Calculated properties

formula; theory; remark; nearest-neighbour Bi–Se distance in charge state 0 [angstrom]; Bi height above the top atomic layer in charge state 0 [angstrom]; Bi Bader charge, charge state 0 [e]
Bi adatom on free-standing monolayer 2H-WSe2; HSE06; "lacks dispersion, which matters here; such sites, shapes and spins missed their lab check"; 4.00; 3.52; 0.04